First-principles data

At the r2SCAN level, Cu at the [1-100](11-24) STGB in hcp Ru (tilt axis [1-100], boundary plane (11-24)) (substituting on the most compressed Ru site, one solute atom per 0.65 nm²) (remark: this method missed its lab check) shows an E_seg relative to a substitutional site in bulk Ru (negative if bound) of -0.24 eV.
According to r2SCAN, an O atom (bonded to 1 In, 1 Ga and 1 Zn at 1.81 to 2.11 Å) in amorphous multicomponent oxide with In, Ga and Zn cations in a mole ratio of 2:2:1 (defect-free, quenched sample 3) (remark: such values missed their lab check; a learned potential made the glass) has a ¹⁷O NMR quadrupolar coupling parameter C_Q of 4.60 MHz and an asymmetry parameter η of the electric field gradient tensor of 0.81.
At the HSE06 ΔSCF on r²SCAN+rVV10 geometries level, an I atom (in HHfI2O; bonded to Hf; one of 2 alike) of the adsorbed product of the step O-HfI3* + H2O → O-HfI2(OH)* + HI (earlier: HfI4 binds at O-H and loses I as HI) on low-cristobalite SiO2 (101) facet terminated by single silanols at 4.9/nm² (coverage 0.61 per nm²) (remark: not checked against measurements; the product may have lower forms) shows an I 3d5/2 binding energy minus that of I bonded to Hf in gaseous HfI4 of -0.97 eV.
At the r²SCAN+rVV10//rev-vdW-DF2 level, solid Ta(C2H6Te)Cl5 (C2H6Te has SMILES C[Te]C) (molecular crystal, space group Cmc21, 2 formula units per primitive cell) (remark: the same calculation in rev-vdW-DF2 missed its lab check on differences between like compounds) shows an electronic energy change on sublimation (no vibrational terms) of 107.8 kJ mol⁻¹ and an enthalpy of sublimation at 298 K of 102.9 kJ mol⁻¹.